a-InGaZnO (In:Ga:Zn = 4:2:3), O atom (bonded to 1 Ga and 3 Zn; 2.64 Å from the defect) at an O vacancy with one H 3.7 Å away (charge -1; as H on metal; the missing O was bonded to 1 In, 1 Ga and 2 Zn; the metals nearest to the vacant site are Zn at 1.6 Å, In at 2.0 Å, In at 2.2 Å, Zn at 2.3 Å and Ga at 3.0 Å)
functional: LAK on r2SCAN geometries
remark: such values missed their lab check; a learned potential made the glass; it may ionize in a larger cell; metals trap two of the electrons, and in HSE06 such forms are almost never as stable as charge +1
¹⁷O quadrupolar coupling constant C_Q: 3.66 MHz

amorphous indium gallium oxide with an atomic In:Ga ratio of 2:1, O atom (bonded to 3 In; 3.15 Å from the defect) at an O vacancy holding two H (charge +2; as one H on metal and a hydroxyl; the missing O was bonded to 1 In and 2 Ga; nearest metals Ga at 2.0 Å, Ga at 2.1 Å, In at 2.4 Å, In at 3.0 Å and Ga at 3.7 Å)
functional: LAK on r2SCAN geometries
remark: such values missed their lab check; a learned potential made the glass
¹⁷O quadrupolar coupling constant C_Q: 5.14 MHz